Calculated properties

Calculations on cleavage through a sheet of interstitial He in the (0001) plane of hexagonal Co (cobalt) (space group P63/mmc) (He areal density 4.78 nm⁻², i.e. 1 per 4 in-plane primitive cells, uncharged cell, interlayer spacing 1.98 Å at the cut) with GGA-PBEsol (remark: not checked against measurements) yield a change in relaxed ideal work of fracture per He atom (energy at the new surface minus that in the bulk, negative if embrittling) of -4.81 eV, a relative change in relaxed W_sep vs. the pure crystal of -72.7 % and an ideal work of separation to form two relaxed surfaces of 1.386 J m-2.